Computed values

Within r2SCAN + spin-orbit coupling, C12H26N2O10 (P-1) is found to have a valence-band spin splitting of 0.00 meV, a coefficient α of the SOC-induced valence-band spin splitting of 0.00 eV Å, a spin-splitting energy ΔE (CB) of 0.00 meV and a spin-splitting strength α in the conduction band of 0.00 eV Å.

Ra2LuO3Cl (P4/nmm) was studied in r2SCAN + spin-orbit coupling, where its valence-band spin splitting equals 0.00 meV, its coefficient α of the SOC-induced valence-band spin splitting equals 0.00 eV Å, its spin-splitting energy ΔE (CB) equals 0.00 meV and its spin-splitting strength α in the conduction band equals 0.00 eV Å.

Within r2SCAN + spin-orbit coupling, triclinic C₁₄H₁₉BF₂O₃ (P1̄) is found to have a valence-band spin splitting of 0.00 meV, a coefficient α of the SOC-induced valence-band spin splitting of 0.00 eV Å, a spin-splitting energy ΔE (CB) of 0.00 meV and a spin-splitting strength α in the conduction band of 0.00 eV Å.

trigonal Mo₂S₆W (P3m1) was studied in r2SCAN + spin-orbit coupling, where its valence-band spin splitting equals 0.00 meV and its spin-splitting energy ΔE (CB) equals 3 meV.

KAgBr4 (C2/c) was studied in r2SCAN + spin-orbit coupling, where its valence-band spin splitting equals 0.00 meV, its coefficient α of the SOC-induced valence-band spin splitting equals 0.00 eV Å, its spin-splitting energy ΔE (CB) equals 0.00 meV and its spin-splitting strength α in the conduction band equals 0.00 eV Å.

Within r2SCAN + spin-orbit coupling, monoclinic BBaO₄Y (P2₁/m) is found to have a valence-band spin splitting of 0.00 meV, a coefficient α of the SOC-induced valence-band spin splitting of 0.00 eV Å, a spin-splitting energy ΔE (CB) of 0.00 meV and a spin-splitting strength α in the conduction band of 0.00 eV Å.

Within r2SCAN + spin-orbit coupling, Na4CdU3N8 (R-3m) is found to have a valence-band spin splitting of 0.00 meV, a coefficient α of the SOC-induced valence-band spin splitting of 0.00 eV Å, a spin-splitting energy ΔE (CB) of 0.00 meV and a spin-splitting strength α in the conduction band of 0.00 eV Å.

tetragonal LiRbSe (P4/nmm) was studied in r2SCAN + spin-orbit coupling, where its valence-band spin splitting equals 0.00 meV, its coefficient α of the SOC-induced valence-band spin splitting equals 0.00 eV Å, its spin-splitting energy ΔE (CB) equals 0.00 meV and its spin-splitting strength α in the conduction band equals 0.00 eV Å.

Within r2SCAN + spin-orbit coupling, monoclinic CrCsFO₃ (Cc) is found to have a valence-band spin splitting of 0.00 meV and a spin-splitting energy ΔE (CB) of 0.00 meV.

monoclinic C₁₀H₁₄N₂O₆ (C2) was studied in r2SCAN + spin-orbit coupling, where its valence-band spin splitting equals 0.00 meV and its spin-splitting energy ΔE (CB) equals 0.00 meV.

Within r2SCAN + spin-orbit coupling, monoclinic C₁₂H₈CdI₂N₂ (C2/c) is found to have a valence-band spin splitting of 0.00 meV, a coefficient α of the SOC-induced valence-band spin splitting of 0.00 eV Å, a spin-splitting energy ΔE (CB) of 0.00 meV and a spin-splitting strength α in the conduction band of 0.00 eV Å.

monoclinic C₈H₅ClO₃ (P2₁/c) was studied in r2SCAN + spin-orbit coupling, where its valence-band spin splitting equals 0.00 meV, its coefficient α of the SOC-induced valence-band spin splitting equals 0.00 eV Å, its spin-splitting energy ΔE (CB) equals 0.00 meV and its spin-splitting strength α in the conduction band equals 0.00 eV Å.

Within r2SCAN + spin-orbit coupling, orthorhombic Cd(NO₃)(OH)·H₂O (Pbca) is found to have a valence-band spin splitting of 0.00 meV, a coefficient α of the SOC-induced valence-band spin splitting of 0.00 eV Å, a spin-splitting energy ΔE (CB) of 0.00 meV and a spin-splitting strength α in the conduction band of 0.00 eV Å.

Within r2SCAN + spin-orbit coupling, Rb2PtTeSe (Imm2) is found to have a valence-band spin splitting of 18 meV, a coefficient α of the SOC-induced valence-band spin splitting of 0.10 eV Å and a spin-splitting energy ΔE (CB) of 64 meV.

Within r2SCAN + spin-orbit coupling, rhombohedral Cd₃CeCs₂F₁₂ (R3̄m) is found to have a valence-band spin splitting of 0.00 meV, a coefficient α of the SOC-induced valence-band spin splitting of 0.00 eV Å, a spin-splitting energy ΔE (CB) of 0.00 meV and a spin-splitting strength α in the conduction band of 0.00 eV Å.

La3TaO7 (P-1) was studied in r2SCAN + spin-orbit coupling, where its valence-band spin splitting equals 0.00 meV, its coefficient α of the SOC-induced valence-band spin splitting equals 0.00 eV Å, its spin-splitting energy ΔE (CB) equals 0.00 meV and its spin-splitting strength α in the conduction band equals 0.00 eV Å.

Within r2SCAN + spin-orbit coupling, C10H17N3O5 (P-1) is found to have a valence-band spin splitting of 0.00 meV, a coefficient α of the SOC-induced valence-band spin splitting of 0.00 eV Å, a spin-splitting energy ΔE (CB) of 0.00 meV and a spin-splitting strength α in the conduction band of 0.00 eV Å.

hexagonal CSScY (P6₃mc) was studied in r2SCAN + spin-orbit coupling, where its valence-band spin splitting equals 0.00 meV, its spin-splitting energy ΔE (CB) equals 0.00 meV and its spin-splitting strength α in the conduction band equals 0.05 eV Å.

monoclinic C₆H₃ClF₃NO (P2₁/c) was studied in r2SCAN + spin-orbit coupling, where its valence-band spin splitting equals 0.00 meV, its coefficient α of the SOC-induced valence-band spin splitting equals 0.00 eV Å, its spin-splitting energy ΔE (CB) equals 0.00 meV and its spin-splitting strength α in the conduction band equals 0.00 eV Å.

orthorhombic Ag₂Fr₂Te₄Zr (C222) was studied in r2SCAN + spin-orbit coupling, where its valence-band spin splitting equals 17 meV, its coefficient α of the SOC-induced valence-band spin splitting equals 0.22 eV Å, its spin-splitting energy ΔE (CB) equals 3 meV and its spin-splitting strength α in the conduction band equals 0.16 eV Å.

trigonal Br₆KLiTh (P3̄1c) was studied in r2SCAN + spin-orbit coupling, where its valence-band spin splitting equals 0.00 meV, its coefficient α of the SOC-induced valence-band spin splitting equals 0.00 eV Å, its spin-splitting energy ΔE (CB) equals 0.00 meV and its spin-splitting strength α in the conduction band equals 0.00 eV Å.

Within r2SCAN + spin-orbit coupling, orthorhombic Ca₃OSi (Pnma) is found to have a valence-band spin splitting of 0.00 meV, a coefficient α of the SOC-induced valence-band spin splitting of 0.00 eV Å, a spin-splitting energy ΔE (CB) of 0.00 meV and a spin-splitting strength α in the conduction band of 0.00 eV Å.

Within r2SCAN + spin-orbit coupling, triclinic C₂₄H₂₇NO₆ (P1) is found to have a valence-band spin splitting of 0.00 meV and a spin-splitting energy ΔE (CB) of 0.00 meV.

BaZrS3 (P63/mmc) was studied in r2SCAN + spin-orbit coupling, where its valence-band spin splitting equals 0.00 meV, its coefficient α of the SOC-induced valence-band spin splitting equals 0.00 eV Å, its spin-splitting energy ΔE (CB) equals 0.00 meV and its spin-splitting strength α in the conduction band equals 0.00 eV Å.